{"compound": "NbVIrPt", "space_group": "Pmmm", "method": "r2SCAN", "formation energy [eV per atom]": -0.63}
{"compound": "monoclinic SrGeV₂O₈", "space_group": "#12", "method": "r2SCAN", "bulk modulus [GPa]": 67}